DFT results

| crystal | symmetry | system | theory | result |
|---|---|---|---|---|
| C$_{2}$NbV | R$\bar{3}$m, rhombohedral | (10$\bar{1}$4) surface plane | r2SCAN | surface energy σ 1.42 J/m^2 |
| antiperovskite OSnSr$_{3}$ | Pm$\bar{3}$m, cubic | (210) surface plane | r²SCAN+rVV10 | surface energy σ 1.01 J/m^2 |
| La$_{4}$O$_{21}$PbRb$_{3}$Ta$_{5}$ | P2$_{1}$/m, monoclinic | - | r2SCAN | atomic volume 16.7 Å3/atom |
| AlGeLiSe$_{4}$ | I$\bar{4}$, tetragonal | - | r²SCAN+rVV10 | modulus of rigidity 15 GPa; elastic modulus (E) 40 GPa |
| Ga$_{4}$O$_{7}$Sn | Pmn2$_{1}$, orthorhombic | - | r2SCAN | density 4.84 g/cc; energy relative to competing phases 95 meV/atom; cohesive energy (E$_{coh}$) 4.75 eV atom⁻¹ |
| Er15Lu48Si | P-6m2 | - | PBEsol | modulus of rigidity 33 GPa; elastic modulus (E) 81 GPa |
| GeTi | Pnma, orthorhombic | (110) surface plane | PBEsol | E$_{vac}$ − E$_{F}$ 4.08 eV |
| I$_{2}$Na$_{2}$SrTe | P4/nmm, tetragonal | (001) surface plane | HSE06, as a correction to r²SCAN+rVV10 | HSE06-calculated ionization energy (IE) 4.96 eV; EA (HSE06) 2.41 eV |